First-principles data

Co(0001) on HfO2(210) (polar orthorhombic hafnia structure) by r2SCAN+rVV10 (remark: this method failed a lab check: a work of adhesion's change between two substrates) => work of separation 1.42 J/m², work of adhesion (at most twice the metal's surface energy) 1.42 J/m², contact angle 116 degrees
rhombohedral AgInO2(01-12)/tetragonal Ga2Te5(101) junction by r2SCAN+rVV10 => work of separation 0.81 J/m², shortest distance across 1.90 Å, interface dipole -0.30 eV
rhombohedral KLaO2(10-14)/monoclinic HfSe3(001) junction by r2SCAN+rVV10 => work of separation 0.35 J/m², shortest distance across 3.40 Å, interface dipole -0.92 eV
rhombohedral PdCoO2(0001)/cubic TaIr3(111) junction by r2SCAN+rVV10 => work of separation 5.77 J/m², shortest distance across 2.73 Å, contact potential -0.73 eV
cubic AlP(110)/tetragonal ZnGeAs2(110) junction, coincidence cell 4 by r2SCAN+rVV10 => work of separation 1.09 J/m², shortest distance across 2.34 Å, interface dipole 0.00 eV
WSi-terminated W5Si3-type W5Si3(110)/Sb(0001) interface by r2SCAN+rVV10 => work of separation 2.20 J/m², work of adhesion (at most twice the metal's surface energy) 0.60 J/m², contact angle 0 degrees, spacing 1.62 Å
cubic ZnTe(110)/cubic InP(110) junction by r2SCAN+rVV10 => work of separation 1.29 J/m², shortest distance across 2.32 Å, interface dipole 0.02 eV
hexagonal BN(0001)/SiC(110) (F-43m) junction by r2SCAN+rVV10 => work of separation 0.37 J/m², shortest distance across 3.17 Å, interface dipole -0.56 eV